Simulation summary

Q: What does SevenNet-0 (machine-learned potential) give for Al6 Co5 Cu1 (space group Cmmm)?
A: The E$_{form}$ is -0.57 eV per atom.

Task: estimate the r²SCAN result for Ga6Al2P5Sb3 (space group R3m) (+0.8% biaxial strain in the (11-20) plane).
Answer: out-of-plane strain ε$_{⊥}$ for the (11$\bar{2}$0) orientation -0.454 %